compound; symmetry; system; functional; remark; E_vac − E_CBM [eV]
SnGeS3; P2_1/c; two-dimensional crystal, 2 layers; rev-vdW-DF2; -; 4.04
magnesium cadmium selenide (MgCd2Se3); P-3m1; (10-10) slab, 3.4 Å film; TASK; -; 3.57
Cd5S3SeTe; Imm2; (100) surface, 4.3 Å film; GGA-PBEsol; -; 3.74
CsSnBi; P63mc; (11-20) surface, 9.2 Å film; optB86b-vdW; -; 3.04
AgAt; F-43m; (110) slab, 14.1 Å film; optB86b-vdW; doubtful: the cells may differ in a second way, such as a distortion that only some of them made, so their differences needn't come from the stated change; 4.74
SnZnCu2SeTe3; Cm; (010) slab, 8.5 Å film; HSE; -; 3.41
Rb4GaI5; I4; (100) surface, 5.6 Å film; HSE; -; 1.92
CaI2; R-3m; sheet, 2 layers; HLE17; -; 3.83